Simulation summary

Formula, Case, Functional, Remark, "Homogeneous-switching coercive field from the path's steepest slope, forward [MV/cm]", "Ec,int from the path's maximum slope, backward direction [MV/cm]"
polar orthorhombic (Pca21) Hf0.5Zr0.5O2 with Se on 3.12% of the anion sites, "stress-free, one quasi-random Hf16Zr16O62Se2 cell, uniform polarization reversal with the polar and spacer layers swapping roles", r2SCAN+rVV10, this method missed its lab check; real films switch at far lower fields, 16.8, 8.4
polar o-Hf₀.₅Zr₀.₅O₂ with 6.25% of the cations replaced by Lu and 1.56% of the O sites left vacant as compensation, "(001) epitaxial film, biaxial strain of 0%, alloy modelled by one Hf₁₅Zr₁₅Lu₂O₆₃ SQS, spatially uniform switching via a tetragonal structure", r2SCAN meta-GGA, the same calculation in r2SCAN+rVV10 missed its lab check; real films switch at far lower fields, 10.8, 9.8
polar o-Hf₀.₅Zr₀.₅O₂ with 6.25% of the cations replaced by Li and 4.69% of the O sites left vacant as compensation, "zero stress, single Hf₁₅Zr₁₅Li₂O₆₁ SQS, homogeneous polarization switching via Pbcm, O ions crossing the cation planes", r2SCAN meta-GGA, the same calculation in r2SCAN+rVV10 missed its lab check; the polar phase is strongly distorted; real films switch at far lower fields, 21.8, 15.8
wurtzite Al0.67Sc0.33N with Zn on 8.33% of the cation sites and Si on 8.33% of the cation sites, "stress-free, one quasi-random Al24Sc16Si4Zn4N48 cell, uniform polarization reversal through the layered hexagonal structure", DFT-LDA, the same calculation in r2SCAN+rVV10 missed its lab check; real films switch at far lower fields, 10.0, 9.7
wurtzite-type AlN doped with silicon on 2.08% of the cation sites and carbon on 2.08% of the anion sites, "fully relaxed, one Al₄₇SiCN₄₇ SQS, uniform switching through the layered hexagonal (P6_3/mmc) structure", GGA-PBEsol, the same calculation in r2SCAN+rVV10 missed its lab check; real films switch at far lower fields, 27.9, 28.0
"Sn-substituted Pca2₁ Hf₀.₅Zr₀.₅O₂, 6.25% of cation sites", "(001) epitaxial film, biaxial strain of -2%, alloy modelled by one Hf₁₅Zr₁₅Sn₂O₆₄ SQS, spatially uniform switching via a tetragonal structure", GGA-PBEsol, the same calculation in r2SCAN+rVV10 missed its lab check; real films switch at far lower fields, 14.3, 15.0
ferroelectric orthorhombic (Pca2_1) HfO₂ with 3.12% uncompensated oxygen vacancies (per O site), "(001) orientation, -2% equibiaxial strain, Hf₃₂O₆₂ simulation cell, homogeneous P reversal via Pbcm, O traversing the metal-ion planes", GGA-PBEsol, the same calculation in r2SCAN+rVV10 missed its lab check; real films switch at far lower fields, 20.7, 20.6
polar orthorhombic (Pca21) Hf0.5Zr0.5O2 with Sr on 3.12% of the cation sites and compensating vacancies on 1.56% of the O sites, "(001) film at -2% biaxial strain, one quasi-random Zr16Hf15SrO63 cell, uniform polarization reversal through the tetragonal structure", r2SCAN meta-GGA, the same calculation in r2SCAN+rVV10 missed its lab check; real films switch at far lower fields, 11.1, 6.8
wurtzite-type GaN with calcium substituted on 16.7% and zirconium on 16.7% of the cation sites, "ε = +2% (biaxial), (0001) film, Ga₃₂Ca₈Zr₈N₄₈ SQS supercell, collective wurtzite-to-wurtzite inversion via the layered-hexagonal geometry", r2SCAN+rVV10, this method missed its lab check; real films switch at far lower fields, 21.3, 21.4
polar orthorhombic (Pca21) Hf0.5Zr0.5O2 with Ce on 12.5% of the cation sites, "(111) film at 0% biaxial strain, one quasi-random Hf14Zr14Ce4O64 cell, uniform polarization reversal with oxygen crossing the cation planes, through Pbcm", DFT-LDA, the same calculation in r2SCAN+rVV10 missed its lab check; real films switch at far lower fields, 15.9, 16.0